1. a-InGaZnO4 obtained at a quenching rate of 270 K ps⁻¹, O atom (neighbours Ga at 1.87 Å (which has 4 O), Ga at 1.88 Å (4 O), In at 2.20 Å (6 O)), quenched sample no. 2, free of defects, convolved with a 1 eV broadening function, energies calibrated on the observed peak of ZnO: r2SCAN with half a core hole (remark: not checked against measurements; a learned potential made the glass) absolute height of the 1st of 2 peaks in the oxygen K-edge absorption spectrum 1.26 Mb, X-ray absorption cross-section σ at the 2nd of 2 O K-edge peaks 0.37 Mb